{"formula": "ZnTi4N3", "sg": "P63/mmc", "xc": "r²SCAN", "incompressibility [GPa]": 201}
{"formula": "Cr2Pt8P", "sg": "P4/mmm", "xc": "r²SCAN", "mean net atomic charge of Cr from Bader analysis [e]": 1.20, "mean net atomic charge of Pt from Bader analysis [e]": -0.34, "mean net atomic charge of P from Bader analysis [e]": 0.34}